r²SCAN+rVV10 predicts that monolayer MoSe2 stacked on monolayer PdSe2 has a binding energy of 16.1 meV/Å², a spacing of 3.36 Å and an interface dipole of -0.0295 eV.
r²SCAN+rVV10 gives ZrS2 on PdS2 a binding energy of 14.5 meV/Å², a spacing of 3.22 Å and an interface dipole of 0.128 eV.
r²SCAN+rVV10 predicts that monolayer HfSSe stacked on monolayer HfSeS has a binding energy of 13.7 meV/Å², a spacing of 3.36 Å and an interface dipole of 0.00516 eV.
r²SCAN+rVV10 gives MoTeSe on PtSe2 a binding energy of 16.2 meV/Å², a spacing of 3.44 Å and an interface dipole of -0.0249 eV.
r²SCAN+rVV10 predicts that monolayer PbI2 stacked on monolayer BiOBr has a binding energy of 9.21 meV/Å², a spacing of 3.60 Å and an interface dipole of 0.00164 eV.
r²SCAN+rVV10 gives HfSeS on PtSeS a binding energy of 14.3 meV/Å², a spacing of 3.28 Å and an interface dipole of -0.0367 eV.
r²SCAN+rVV10 predicts that monolayer Mo0.75W0.25Se2 stacked on monolayer PbI2 has a binding energy of 11.9 meV/Å², a spacing of 3.63 Å and an interface dipole of 0.0556 eV.
r²SCAN+rVV10 predicts that monolayer BiOI stacked on monolayer TeO2 has a binding energy of 12.7 meV/Å², a spacing of 3.29 Å and an interface dipole of -0.0289 eV.